Simulation summary

When the reaction [C6H6N]* + Ru(tmm)(CO)3 → [C6H6N]Ru(tmm)(CO)2* + CO (Ru(tmm)(CO)3 = tricarbonyl(trimethylenemethane)ruthenium) at a full inhibitor layer of aniline (bound by aniline + OH* → C6H6N* + H2O; 4.2 per nm²), less one molecule per cell, on OH-terminated amorphous HfO₂ (6.7 OH nm⁻²) (1.19 nm² periodic slab, gas held at 10 Pa) is calculated with transition-state theory on ωB97M-V//r²SCAN+rVV10 (remark: not checked against measurements; from a constrained structure, not a true saddle; one patch of a glass that a learned potential made; with estimated vibrations), the log10 of the rate constant of the reaction from the adsorbed state in s⁻¹ (250 °C) is -9.6.

We ran r²SCAN on an O atom (bonded to 2 In and 1 Ga; 3.53 Å from the defect) at interstitial H (charge +1; as a hydroxyl; nearest metals Ga at 2.7 Å, In at 2.8 Å, In at 2.8 Å, In at 2.8 Å and Zn at 2.9 Å) in amorphous In-Ga-Zn oxide (In:Ga:Zn = 3:1:2) (remark: not checked against measurements; a learned potential made the glass; includes a lasting rearrangement of the glass; without the cell's charged background, about 0.2 eV higher per unit of positive charge; with the core hole its sign may differ) and found that its initial-state O 1s binding-energy shift (relative to its element's mean in the defect-free film) is -0.06 eV and its initial-state O 1s binding-energy shift (relative to the same atom without the defect) is -0.14 eV.

We ran scalar-relativistic Hartree-Fock on an isolated Ca⁰–I⁰ atom pair (lowest-energy electronic solution found, classical scattering integral over the repulsive part of the pair potential, energy as ECM) (remark: not checked against measurements) and found that its momentum-transfer cross section (at 100 eV) is 5.29 Å², its momentum-transfer cross section (at 300 eV) is 3.04 Å², its momentum-transfer cross section (at 1000 eV) is 1.48 Å² and its momentum-transfer cross section (at 3000 eV) is 0.732 Å².

We ran rev-vdW-DF2 with spin-orbit coupling on a 5-layer stack of WSe2 in AbA BcB CaC BcB AbA stacking (stacking listed bottom to top, anions in uppercase) (remark: not checked against measurements) and found that its conduction band minimum relative to the vacuum above (at 0.56 of the way from Γ to K) is -4.057 eV, its share of the conduction band minimum on layer 1 from the bottom is 15 %, its share of the conduction band minimum on layer 2 from the bottom is 24 %, its share of the conduction band minimum on layer 3 from the bottom is 22 %, its share of the conduction band minimum on layer 4 from the bottom is 24 % and its share of the conduction band minimum on layer 5 from the bottom is 15 %.

When B_Si-Oᵢ in diamond cubic Si (Fd3̄m, No. 227) (charge state -1, C1 symmetry, close to Cs) is calculated with RPBE at r²SCAN's lattice, the mean distance from O to 2 Si neighbours (for the defect's O, 64-site cell, one k-point) is 1.636 Å and the mean distance from B to 4 Si neighbours (for the defect's B, 64-site cell, one k-point) is 2.065 Å.

When an isolated pair of neutral K and La atoms (lowest electronic state found, relative to the separate atoms) is calculated with scalar-relativistic Hartree-Fock (remark: not checked against measurements), the interaction energy (0.6 Å apart) is 1034.4 eV, the interaction energy (0.7 Å apart) is 624.8 eV, the interaction energy (0.8 Å apart) is 405.9 eV, the interaction energy (0.9 Å apart) is 277.1 eV, the interaction energy (1 Å apart) is 192.9 eV and the interaction energy (1.1 Å apart) is 133.8 eV.

When a Mn_Al center in 2H-AlN (q = -1, S = 5/2, without phonon–carrier scattering, orientational average) is calculated with PBEsol (partly with r²SCAN force constants) + T-matrix and Boltzmann transport (remark: the same calculation in r2SCAN missed its lab check on dopants that give free carriers; the defect's scattering is probably a little low; leaves out scattering by the defect's spin or reorientation), the lattice thermal conductivity at 300 K (1e17 defects/cm³) is 312 W/(m K), the lattice thermal conductivity at 300 K (1e18 defects/cm³) is 306 W/(m K), the lattice thermal conductivity at 300 K (1e19 defects/cm³) is 265 W/(m K), the lattice thermal conductivity at 300 K (1e20 defects/cm³) is 155 W/(m K) and the lattice thermal conductivity at 300 K (1e21 defects/cm³) is 59.7 W/(m K).

When Sc–O bond cleavage in Sc(OH)₂(H₂O)-OSc(OH)₂(H₂O) (a cluster model of Sc₂O₃) by HF₂⁻ in aqueous solution (3 additional explicit water molecules, 1 M etchant, pathway in which the metal first binds the incoming group) is calculated with ωB97M-V/SMD//B3LYP-D4 (remark: this method missed its lab check; includes the metal's uptake of water; the metal may hold too few waters; forms with a further bridge, which can be much lower, were left out), the Gibbs energy of the third intermediate relative to the separated reactants (with the bond whole and a new group other than water on the metal, 25 °C) is -106.8 kJ/mol, the Gibbs energy of the fourth transition state relative to the separated reactants (Sc-O breaks, 25 °C) is -84.2 kJ/mol and the Gibbs energy of the product complex relative to the separated reactants (25 °C) is -88.2 kJ/mol.

We ran r²SCAN ΔSCF on r²SCAN+rVV10 geometries on a surface Ge atom (bonded to 3 Ge, and to Cl of the adsorbate; 0.5 Å below the adsorbate-free surface's top heavy atom) beside reacted SiH2Cl2 (split into ClH2Si (on Ge) and Cl (on Ge)) on bare (100)-oriented germanium surface with asymmetric dimers in a primitive (2×2) pattern (at a coverage of 0.78/nm²) (remark: its lab check passed, but had no case like this; a 3p hole stands in for the 3d one; other products may be lower) and found that its core-level Ge 3d5/2 binding energy (from the vacuum level of the adsorbate-free surface, calibrated to one measured line) is 34.29 eV, its core-level Ge 3d5/2 binding-energy shift (relative to the substrate's own line) is 0.49 eV, its initial-state part of the Ge 3d5/2 shift (relative to the substrate's own line) is 0.28 eV and its final-state (screening) part of the Ge 3d5/2 shift (relative to the substrate's own line) is 0.21 eV.

When TiCl₄ over Mo(110) half covered by a (2×1) O adlayer in threefold hollows (0.89 intact molecules per nm²) is calculated with rev-vdW-DF2 (remark: not checked against measurements; partly dissociated, with a bond stretched by over 18%; at best metastable, as a reacted form is lower in r2SCAN+rVV10), the adsorption energy (negative if bound) is -1.75 eV.

We ran r²SCAN with HSE06 band edges on a Hᵢ center in CuAu-I AlAs₂Ga (alloy with an ordered atomic arrangement) (remark: a lower state may be missing) and found that its transition level above valence band (+1/-1) is 0.88 eV and its transition level below conduction band (+1/-1) is 0.97 eV.

When NiF on Ni-terminated delta-Ni₂Si(100) (axes b < a < c) is calculated with r²SCAN+rVV10//rev-vdW-DF2 (remark: the same calculation in rev-vdW-DF2 missed its lab check), the formation energy (against Ni(s), HF(g) and H2(g)) is -0.25 eV.

We ran transition-state theory on HSE06-D3(BJ)//r²SCAN+rVV10 on the reaction O-H* + O-InMe2* → (O)2InMe* + CH4 (later ligand exchange; following O-H* + InMe3 → O-InMe2* + CH4; the grafted In is bonded to one O and one OH of the surface) on hydroxylated α-Al₂O₃ substrate, (0001) face, bridging OH site density 15.3 nm⁻² (1.37 nm² simulation cell) (remark: r2SCAN+rVV10 missed its lab check on barriers) and found that its log10 of the rate constant of crossing the barrier in s⁻¹ (100 °C) is 1.4, its log10 of the rate constant of crossing the barrier in s⁻¹ (200 °C) is 3.9, its log10 of the rate constant of crossing the barrier in s⁻¹ (300 °C) is 5.4 and its log10 of the rate constant of crossing the barrier in s⁻¹ (400 °C) is 6.6.

When an O vacancy near the interface of amorphous Al2O3 on β-Ga2O3(-201) (1.1 Å into the amorphous Al2O3 from interface 1, total charge +2, reaction: H in the O vacancy + H on a nearby anion → the vacancy + H2) is calculated with HISS (remark: one path at one site in one model; the reactants have a lower arrangement; not checked against measurements), the forward barrier is 0.51 eV.

We ran r²SCAN-D4/SMD//B3LYP-D4 on HF-mediated Si–N bond cleavage in the Si(NH₂)₂(OH)-NHSiH₃ cluster model of SiN_x in water (3 additional explicit water molecules, 1 M etchant, associative mechanism) (remark: this method missed its lab check) and found that its Gibbs energy of the reactant complex relative to the separated reactants (25 °C) is -12.0 kJ/mol, its Gibbs energy of the first transition state relative to the separated reactants (Si-O forms, 25 °C) is 14.7 kJ/mol, its Gibbs energy of the first intermediate relative to the separated reactants (adduct, 25 °C) is -8.8 kJ/mol, its Gibbs energy of the second intermediate relative to the separated reactants (adduct, 25 °C) is -15.5 kJ/mol, its Gibbs energy of the third transition state relative to the separated reactants (3 H transfers, 25 °C) is -6.2 kJ/mol and its Gibbs energy of the third intermediate relative to the separated reactants (adduct, 25 °C) is -55.9 kJ/mol.

We ran DD-RSH-CAM on a S_Se center in sphalerite SeZn and found that its only stable charge is 0.00 e.

When gaseous CoH (name: cobalt monohydride) is calculated with ωB97X-D3(BJ), the Hirshfeld charge on the Co atom is 0.12 e, the Hirshfeld charge on the H atom is -0.12 e, the Hirshfeld spin population on the Co atom is 2.00 and the Hirshfeld spin population on the H atom is 0.00.

We ran transition-state theory on r²SCAN+rVV10 on the reaction Si-CH3 + H2 → Si-H + CH4 of one molecule with one Si-CH3 bond in low-k organosilicate glass (SiCOH) with a 1:1 CH3:Si ratio (Si₂₂C₂₂O₃₃H₆₆ supercell) (at one 1.86 Å Si–C linkage selected for a low-energy saddle point, target Si bonded to 2 O and 2 C, leaving C to 3 H and 1 Si, with Si–C–X angles of 110°, 111° and 112°) (remark: not checked against measurements; the glass is a bond-switching model; other bonds change too; may be several orders of magnitude too high; no tunnelling or back reaction) and found that its log10 of the rate constant in s⁻¹ (once the molecule is beside the bond, 25 °C) is -37.7 and its log10 of the rate per bond in s⁻¹ (in equilibrium with the gas at 1 bar, 25 °C) is -41.3.

When a full inhibitor layer of butylsilane (bound by SiH3(nBu) → SiC4H11* + ½ H2) on bare TiN(100) (1.78 nm² cell, 5.6 molecules per nm²) is calculated with r²SCAN+rVV10 (remark: this method missed its lab check on layers' densities and losses; its electronic state is in doubt; the full layer is unfavourable at 200 °C and 100 Pa), the mean reaction energy per molecule is -0.52 eV and the reaction energy of putting back the most weakly held molecule is -0.42 eV.

When AlBr₃ adsorbed on the Al-terminated Al₃Ti(110) surface is calculated with detailed balance with unit sticking on RPBE//rev-vdW-DF2 (remark: the same calculation in rev-vdW-DF2 missed its lab check on binding energies), the log10 of the desorption rate constant in s⁻¹ (200 °C) is 3.9, the log10 of the desorption rate constant in s⁻¹ (300 °C) is 6.1 and the log10 of the desorption rate constant in s⁻¹ (400 °C) is 7.6.

When polar orthorhombic (Pca21) ZrO2 with Ca on 3.12% of the cation sites, compensating vacancies on 1.56% of the O sites and uncompensated vacancies on 1.56% of the O sites (stress-free, one quasi-random Zr31CaO62 cell, single domain, axis 1 the long one and 3 along the polarization as counted from fluorite) is calculated with PBEsol (remark: not checked against measurements), the piezoelectric constant e33 is -1.52 C/m², the piezoelectric constant e31 is -1.00 C/m², the piezoelectric constant e32 is -1.60 C/m², the piezoelectric constant e15 is -0.14 C/m² and the piezoelectric constant e24 is 0.78 C/m².

When Ir5 cluster adsorbed on monolayer MoSe₂ (before reaction with the surface) is calculated with rev-vdW-DF2 (remark: the same calculation in r2SCAN+rVV10 missed its lab check), the energy of the heaped or upright form less the flat-lying form is -1.56 eV.

When wurtzite GaN with Y on 16.7% of the cation sites ((0001) film at +3% biaxial strain, one quasi-random Ga40Y8N48 cell) is calculated with LDA (remark: not checked against measurements), the longitudinal sound speed along c at open circuit is 6.90 km/s.

We ran rev-vdW-DF2 on the reaction H2O* + Cl* → HCl* + OH* on Al-terminated RuAl(100) (remark: this method missed its lab check; a lower minimum lies just before the saddle) and found that its activation barrier from the separately adsorbed reactants is 0.94 eV.

When an O atom (neighbours Ga at 1.85 Å (which has 4 O), Zn at 1.93 Å (4 O), Zn at 1.95 Å (3 O); 3.22 Å from the defect) at an O vacancy (charge +1; the missing O was bonded to 4 Zn; nearest metals Zn at 1.8 Å, Zn at 1.9 Å, Zn at 2.0 Å, Zn at 2.3 Å and Ga at 3.5 Å) in amorphous indium gallium zinc oxide with an atomic ratio of In:Ga:Zn = 1:1:4 is calculated with HSE06 on r²SCAN geometries (remark: a learned potential made the glass; this form is never the stable one in HSE06), the net s spin on the atom (in its PAW sphere) is 0.002 electrons and the net p spin on the atom (in its PAW sphere) is 0.048 electrons.

When an O atom (bonded to 1 In and 2 Zn; 3.16 Å from the defect) at interstitial H (charge -1; as H on metal; nearest metals Zn at 1.7 Å, In at 2.2 Å, In at 2.2 Å, Ga at 2.9 Å and In at 3.3 Å) in amorphous InGaZnO₄ with a low mass density of 4.75 g cm⁻³ is calculated with r²SCAN (remark: not checked against measurements; a learned potential made the glass; usually not the lowest form at this charge; includes a lasting rearrangement of the glass; without the cell's charged background, about 0.2 eV higher per unit of positive charge; with the core hole its sign may differ), the initial-state O 1s binding-energy shift (relative to its element's mean in the defect-free film) is -0.49 eV and the initial-state O 1s binding-energy shift (relative to the same atom without the defect) is -0.21 eV.

When a single Cu adatom at a B step (with a triangular microfacet), with Si in every second site of its edge, of Cu(111) is calculated with transition-state theory on RPBE with r²SCAN+rVV10's prefactor (remark: the same calculation in r2SCAN+rVV10 missed its lab check on barriers; the added element's arrangement is assumed), the rate per path of hopping on the terrace (25 °C) is 3.3e+10 s⁻¹ and the rate per path of hopping on the terrace (100 °C) is 7.7e+10 s⁻¹.

When gaseous Ru(MeCp) (name: (methylcyclopentadienyl)ruthenium) is calculated with CCSD(T)//ωB97X-D3(BJ) (remark: not checked against measurements; a ground state's spin is unsure), the adiabatic electron affinity is 0.63 eV and the anion vertical detachment energy is 0.61 eV.

We ran rev-vdW-DF2 on an adlayer of atomic O on Si-terminated HfSi(210) (axes b < c < a) (1.07 nm² cell) and found that its work function (7.5 per nm²) is 5.08 eV, its mean Bader charge per adsorbate (7.5 per nm²) is -1.44 e, its work function (9.4 per nm²) is 5.36 eV, its mean Bader charge per adsorbate (9.4 per nm²) is -1.44 e, its work function (11.2 per nm²) is 5.45 eV and its mean Bader charge per adsorbate (11.2 per nm²) is -1.44 e.

When the aqueous-phase attack of the H₂PO₄⁻ ion that cleaves the Si–N bond of Si(NHSiH₃)₂F-NHSiH₃ (a cluster representing silicon nitride) (3 additional explicit water molecules, 1 M etchant, associative mechanism) is calculated with PBE0-D3(BJ)/SMD//B3LYP-D4 (remark: this method missed its lab check), the Gibbs energy of the product complex relative to the separated reactants (25 °C) is -11.6 kJ/mol.

When the tetragonal (P42/nmc) phase of HfO₂ doped with Ba on 3.12% of cation sites, with 1.56% of the O sites vacant for charge compensation (on a (111) polar-phase template at +3% epitaxial strain, in its own energetically favored orientation, one Hf₃₁BaO₆₃ quasirandom configuration) is calculated with PBEsol (remark: not checked against measurements; the tetragonal cell is distorted, and is tetragonal only on average), the shortest edge of the pseudocubic cell is 5.119 Å, the middle edge of the pseudocubic cell is 5.145 Å and the longest edge of the pseudocubic cell is 5.227 Å.

When the gas-phase dissociative ionization e⁻ + SnH(NMe2)2 → Sn(NMe2)2⁺ + H + 2 e⁻ is calculated with B2GP-PLYP-D3(BJ)//ωB97X-D3(BJ) (remark: not checked against measurements), the thermochemical threshold energy at 0 K is 8.09 eV.